We ran PBE+D3(BJ) on W3NbS4Te4 [No. 6] (+2.4% biaxial strain parallel to (010), zero out-of-plane strain) and found that its density of states within about 0.4 eV of the Fermi level is 0.358 states/eV per atom, its energy relative to the unstrained cell is 8.467 meV/atom and its mean in-plane stress, positive in tension is 2.391 GPa. When GeSi14C [No. 156] is calculated with GGA-PBEsol, the density of states within about 0.4 eV of the Fermi level is 0.077 states/eV per atom. When W2MoReS8 [No. 25] ((010) biaxial strain, ε = +1.5%) is calculated with GGA-PBE, the density of states within about 0.4 eV of the Fermi level is 0.239 states/eV per atom. We ran r2SCAN+SOC on HfTa2Nb2C5 [No. 2] (C2/m ordered phase) and found that its density of states within about 0.4 eV of the Fermi level is 0.301 states/eV per atom. When hafnium dodecaboride [No. 225] is calculated with RPBE, the density of states within about 0.4 eV of the Fermi level is 0.099 states/eV per atom. When niobium dioxide [No. 60] (constrained to the TiO2 lattice) is calculated with GGA-PBE, the density of states within about 0.4 eV of the Fermi level is 0.563 states/eV per atom. When hexagonal Laves phase zirconium dialuminide (under 4.5 GPa) is calculated with r²SCAN, the density of states within about 0.4 eV of the Fermi level is 0.326 states/eV per atom. We ran LDA on TiWN2 [P-6m2] and found that its density of states within about 0.4 eV of the Fermi level is 0.546 states/eV per atom.